DFT results

According to DD-RSH-CAM, a Ce substitutional in cubic diamond (carbon) has a distance from the Ce atom to its nearest neighbour, C (charge +2) of 1.85 Å, a displacement of the Ce atom from the lattice site (charge +2) of 0.34 Å, a distance from the Ce atom to its nearest neighbour, C (charge +1) of 1.89 Å, a displacement of the Ce atom from the lattice site (charge +1) of 0.23 Å, a distance from the Ce atom to its nearest neighbour, C (charge 0) of 1.97 Å and a displacement of the Ce atom from the lattice site (charge 0) of 0.05 Å.